First-principles data

## MoTaCN (P31m)
DFT-PBEsol results
heat of formation: -0.60 eV per atom

## Ag₃NiPd (P2/m, no. 10), at 4 GPa
DFT-PBEsol results
longest Ag bond length in the first coordination shell: 2.828 Å
change in cell volume: -2.449 %

## NbTiVW (F4̄3m, no. 216), -0.75% biaxial strain in the (001) plane
DFT (r2SCAN) results
V/N: 15.8 Å^3/atom

## Cl₃H₃S₃TiZr₂ (Cm, no. 8)
optPBE-vdW results
heat of formation: -1.38 eV per atom